First-principles data

formula  space group  theory  ΔH$_{f}$ [eV per atom]
cubic Au$_{3}$GaLi  P2$_{1}$3  DFT (r2SCAN)  -0.27